{"formula": "tetragonal TaP(101)/zircon-type HfSiO4(100) contact", "xc": "r2SCAN+rVV10 with HSE06 band edges", "remark": "this method failed a lab check: a barrier's change between two metals on one substrate", "n-type Schottky barrier [eV]": 2.56, "p-type Schottky barrier [eV]": 4.73}
{"formula": "cubic YMg(100)/tetragonal Sr3Ti2O7(001) contact", "xc": "r2SCAN+rVV10 with HSE06 band edges", "remark": "this method failed a lab check: a barrier's change between two metals on one substrate", "n-type Schottky barrier [eV]": 0.04, "p-type Schottky barrier [eV]": 3.41}
{"formula": "interface between La3Sn7 and Si(111)", "xc": "r2SCAN with HSE06 band edges", "remark": "this method failed its lab check", "n-type Schottky barrier [eV]": 0.55, "p-type Schottky barrier [eV]": 0.57}
{"formula": "interface between TaAl3 and GaN(0001)", "xc": "r2SCAN with HSE06 band edges", "remark": "this method failed its lab check", "n-type Schottky barrier [eV]": 0.64, "p-type Schottky barrier [eV]": 2.51}
{"formula": "interface between MoIr3 and Cd2SeTe(001)", "xc": "r2SCAN with HSE06 band edges", "remark": "this method failed its lab check", "n-type Schottky barrier [eV]": 0.38, "p-type Schottky barrier [eV]": 0.71}
{"formula": "interface between HfSn and CdTe(110)", "xc": "r2SCAN with HSE06 band edges", "remark": "this method failed its lab check", "n-type Schottky barrier [eV]": 0.08, "p-type Schottky barrier [eV]": 1.16}
{"formula": "PbWO4(001) (scheelite structure) with a Sb(0001) overlayer", "xc": "r2SCAN+rVV10 with HSE06 band edges", "n-type Schottky barrier [eV]": 1.28}
{"formula": "CaMoO4(001) (scheelite structure) with a Ru(0001) overlayer", "xc": "r2SCAN+rVV10 with HSE06 band edges", "n-type Schottky barrier [eV]": 0.90}
{"formula": "monolayer MoTe2 on Hf(0001)", "xc": "r2SCAN+rVV10 with HSE06 band edges", "remark": "this method failed a lab check: a barrier's change between two contacts, against spectra", "n-type Schottky barrier [eV]": 0.622, "p-type Schottky barrier [eV]": 0.754}
{"formula": "interface between CaSi and InAlAs2(001)", "xc": "r2SCAN with HSE06 band edges", "remark": "this method failed a lab check: a barrier's change between two contacts on one III–V crystal; this method failed a lab check: a barrier's change between two nitrides or other such compounds on Si or Ge", "n-type Schottky barrier [eV]": 0.10, "p-type Schottky barrier [eV]": 1.26}
{"formula": "orthorhombic Ta3S2(010)/hexagonal AlN(11-20) contact", "xc": "r2SCAN+rVV10 with HSE06 band edges", "remark": "this method failed a lab check: a barrier's change between two metals on one substrate", "n-type Schottky barrier [eV]": 3.92, "p-type Schottky barrier [eV]": 1.73}
{"formula": "interface between TaSi2 and Ga2AsP(001)", "xc": "r2SCAN with HSE06 band edges", "remark": "this method failed a lab check: a barrier's change between two contacts on one III–V crystal; this method failed a lab check: a barrier's change between two nitrides or other such compounds on Si or Ge", "n-type Schottky barrier [eV]": 0.94, "p-type Schottky barrier [eV]": 0.87}
{"formula": "TiO2(001) (brookite structure) with a Pb(001) overlayer", "xc": "r2SCAN+rVV10 with HSE06 band edges", "n-type Schottky barrier [eV]": 0.49}
{"formula": "interface between Pt2Ga3 and AlSb(001)", "xc": "r2SCAN with HSE06 band edges", "remark": "this method failed its lab check", "n-type Schottky barrier [eV]": 1.02, "p-type Schottky barrier [eV]": 0.55}
{"formula": "fcc Al(111)/monoclinic Ba2Bi2O5(100) contact", "xc": "r2SCAN+rVV10 with HSE06 band edges", "remark": "this method failed a lab check: a barrier's change between two metals on one substrate", "n-type Schottky barrier [eV]": 0.45, "p-type Schottky barrier [eV]": 2.28}
{"formula": "interface between Er5Si3 and α-Ga2O3(0001)", "xc": "r2SCAN with HSE06 band edges", "remark": "this method failed its lab check; 4f levels left out", "n-type Schottky barrier [eV]": -0.04, "p-type Schottky barrier [eV]": 4.66}
{"formula": "hexagonal AlB2(0001)/cubic InSb(110) contact", "xc": "r2SCAN+rVV10 with HSE06 band edges", "remark": "this method failed a lab check: a barrier's change between two metals on one substrate", "n-type Schottky barrier [eV]": -0.25, "p-type Schottky barrier [eV]": 0.34}
{"formula": "P63/mmc Zr(10-10) on R-3m RbYS2(10-11)", "xc": "r2SCAN+rVV10 with HSE06 band edges", "remark": "this method failed a lab check: a barrier's change between two metals on one substrate", "n-type Schottky barrier [eV]": 0.29, "p-type Schottky barrier [eV]": 2.93}
{"formula": "interface between PtZn and Ge(100)", "xc": "r2SCAN with HSE06 band edges", "remark": "this method failed its lab check", "n-type Schottky barrier [eV]": 0.53, "p-type Schottky barrier [eV]": 0.12}
{"formula": "orthorhombic TiSi(001)/monoclinic HfO2(10-1) contact", "xc": "r2SCAN+rVV10 with HSE06 band edges", "remark": "this method failed a lab check: a barrier's change between two metals on one substrate", "n-type Schottky barrier [eV]": 1.45, "p-type Schottky barrier [eV]": 4.21}
{"formula": "CoSi on InAlAs2(110)", "xc": "r2SCAN with HSE06 band edges", "remark": "this method failed a lab check: a barrier's change between two contacts on one III–V crystal; this method failed a lab check: a barrier's change between two nitrides or other such compounds on Si or Ge", "n-type Schottky barrier [eV]": 0.45, "p-type Schottky barrier [eV]": 0.91}
{"formula": "interface between Pb and ZnO(000-1)", "xc": "r2SCAN with HSE06 band edges", "remark": "this method failed its lab check", "n-type Schottky barrier [eV]": 0.30, "p-type Schottky barrier [eV]": 2.20}
{"formula": "amorphous Si0.8Al0.2O0.42N0.99/GaN stack", "xc": "r2SCAN with hybrid band edges", "remark": "a learned potential made the glass; this method failed a lab check: barrier for electrons", "conduction band discontinuity ΔE_c (positive if higher in the insulator) [eV]": 2.069}
{"formula": "HfGa3 on SiGe(001)", "xc": "r2SCAN with HSE06 band edges", "remark": "this method failed its lab check", "n-type Schottky barrier [eV]": 0.48, "p-type Schottky barrier [eV]": 0.55}